Calculated properties

An atomically thin sheet of Sc$_{2}$BiSbTe$_{6}$ (No. 8) (1 layer) was studied in r2SCAN+D3(BJ), where its energy of cleavage equals 0.3 J m⁻².
Neutral C$_\text{i}$ in Ti$_{2}$PtCu (No. 123) (32-atom cell) was studied in r2SCAN meta-GGA, where its maximum displacement of a host atom from its unrelaxed position equals 0.084 Å.
UNi$_{4}$Pt (No. 160) was studied in HSE06 hybrid DFT (remark: doubtful: it includes the strain energy of another functional's geometry), where its UPt$_{5}$–UNi$_{5}$ mixing energy (F$\bar{4}$3m endmembers as reference) equals 0.900 meV atom⁻¹.
Within MACE-MPA-0 (machine-learned potential), a (100)-oriented surface of CuAuSn (No. 139) (6.1 Å film) is found to have a surface energy of 0.7 J m⁻².
Within r2SCAN meta-GGA, a (100)-oriented surface of InSb (No. 136) (11.9 Å film) is found to have a surface energy of 0.3 J m⁻².
Within HLE17, Ti$_{2}$TaZn$_{6}$ (No. 191) is found to have a density of states within about 0.4 eV of the Fermi energy of 0.833 states/eV per atom.
Within r2SCAN+D3(BJ), Nb$_{5}$Pd$_{4}$Au (No. 123) is found to have a computed bandgap energy of 0.0 eV.
Neutral Vac$_\text{Ag}$ in SrAgVO$_{4}$ (No. 11) (28-atom cell, from the pure elements) was studied in rMS-RPBEl (remark: doubtful: it includes the strain energy of another functional's geometry), where its formation energy E$_{f}$ equals 0.3 eV.
Mn$_{2}$Fe$_{4}$CoNi$_{2}$Pd$_{3}$ (No. 25) was studied in HSE03 (remark: doubtful: it includes the strain energy of another functional's geometry), where its Mn$_{2}$Fe$_{4}$CoNi$_{5}$–Mn$_{2}$Fe$_{4}$CoPd$_{5}$ mixing energy (Pmm2 endmembers as reference) equals -64.91 meV atom⁻¹.
Within HSE06 hybrid DFT, a (010)-oriented surface of KTlO (No. 12) (7.2 Å film) is found to have a conduction band minimum below the vacuum level of 2.0 eV.
Within HISS, a (110)-oriented surface of RuIr$_{8}$ (No. 139) (22.9 Å film) is found to have a work function of 5.8 eV.
Within SCAN, Ge$_\text{As}$ (site 2 of 4) in Mn$_{4}$As$_{6}$S$_{3}$ (No. 160) (1 in 12) (remark: doubtful: it includes the strain energy of another functional's geometry) is found to have a substitution energy of 0.4 eV.
HfFeGe (No. 139) was studied in DFT (PBEsol), where its a-axis length equals 3.744 Å, its unit cell dimension c equals 13.12 Å, its mass density equals 11.09 g/cm³, its ⟨d$_{NN}$⟩ equals 2.545 Å and its minimum distance between any two atoms equals 2.465 Å.
Rb$_{2}$ZrBr$_{3}$Cl$_{3}$ (No. 42) was studied in HSE06 hybrid DFT, where its V/N equals 34 Å³ per atom.
Neutral V$_\text{Sn}$ in ordered Sn$_{0.125}$Ge$_{0.75}$Si$_{0.125}$ (No. 146) (32-atom cell) was studied in r2SCAN meta-GGA, where its density of states within about 0.4 eV of the Fermi energy equals 0.244 states/eV per atom.
A (010)-oriented surface of Li$_{5}$NBr$_{2}$ (No. 71) (6.0 Å film) was studied in DFT (PBEsol), where its surface energy equals 0.4 J m⁻².
Ni$_{2}$Ga$_{2}$Al (No. 164) was studied in HISS+SOC, where its computed bandgap energy equals 0.0 eV.
Within BEEF-vdW, neutral Sn$_\text{Si}$ (next to 4 Ge) in SnSi$_{7}$C$_{2}$Ge$_{6}$ (No. 44) (32-atom cell, from the pure elements) (remark: doubtful: it includes the strain energy of another functional's geometry) is found to have a formation energy E$_{f}$ of 1.5 eV.
Within PET-OMat-S+D3(BJ) (machine-learned potential), C$_\text{N}$ (next to 4 Sc) in ordered Sc$_{0.5}$Al$_{0.5}$N (No. 160) (1 in 16) is found to have a substitution energy of 4.6 eV.
Within DFT (PBEsol), P substituting for Si (site 6 of 14) in GeSi7 (P1) (1 in 28) is found to have a computed largest spacing between adjacent energy levels near the Fermi level of 0.402 eV and a computed ε(lowest unoccupied) − ε(highest occupied) of 0.000 eV.
Within DFT (PBEsol), Mg$_{3}$RhAg$_{2}$ (No. 123) is found to have a density of states within about 0.2 eV of the Fermi energy of 0.295 states/eV per atom, a Hill shear modulus of 42.00 GPa, an E$_{Hill}$ of 108.1 GPa, a second-order elastic constant C$_{11}$ of 132.6 GPa, a second-order elastic constant C$_{12}$ of 61.01 GPa and a second-order elastic constant C$_{13}$ of 70.52 GPa.
Within WC, Pt$_\text{Ni}$ in Ba$_{3}$Ni$_{2}$O$_{6}$ (No. 139) (1 in 8) is found to have a density of states within about 0.4 eV of the Fermi energy of 0.710 states/eV per atom, a spin polarisation in the vicinity of the Fermi level of -10.56 %, a total magnetization of the cell of 9.531 Bohr magnetons and a maximum spin magnetic moment on a single atom of 1.141 Bohr magnetons.
LiCd$_{2}$GaSeS$_{3}$ (No. 8) was studied in DFT (PBEsol), where its K$_{0}$ equals 51 GPa.
Neutral V$_\text{As}$ in In$_{3}$AlP$_{3}$As (No. 25) (32-atom cell, from the pure elements) was studied in rev-vdW-DF2 (remark: doubtful: it includes the strain energy of another functional's geometry), where its formation energy E$_{f}$ equals 2.0 eV.
Within PET-OMat-S (machine-learned potential), Sn$_\text{Se}$ in CdSe (No. 225) (1 in 16) is found to have a substitution energy of 2.3 eV.
TaW$_{2}$B$_{4}$ (No. 71) was studied in DFT (PBEsol) (remark: doubtful: it relaxed to a cell whose proportions differ from the given one's by over 8%), where its V/N equals 10 Å³ per atom.
Fe$_{2}$Co$_{5}$Ge (No. 55) was studied in DFT (PBEsol), where its K$_{0}$ equals 218 GPa.
Within r2SCAN meta-GGA, a (100)-oriented surface of RhGa$_{3}$ (No. 136) (16.2 Å film) is found to have a surface energy of 1.4 J m⁻².
A (001)-oriented surface of NbPt$_{6}$Ni$_{2}$ (No. 12) (11.5 Å film) was studied in HSE06 hybrid DFT, where its density of states within about 0.2 eV of the Fermi energy equals 0.670 states/eV per atom.
Within r2SCAN meta-GGA, Ba$_{6}$Sr$_{2}$Pd (No. 225) is found to have a ΔH$_{f}$ of -0.2 eV per atom.
A (110)-oriented surface of SrNi$_{4}$P$_{2}$ (No. 65) (14.9 Å film) was studied in HSE06 hybrid DFT, where its work function equals 4.5 eV.
CdZn$_{5}$Te$_{6}$ (No. 146) was studied in DD-r2SCANH, where its computed largest spacing between adjacent energy levels near the Fermi level equals 2.375 eV and its computed ε(lowest unoccupied) − ε(highest occupied) equals 2.375 eV.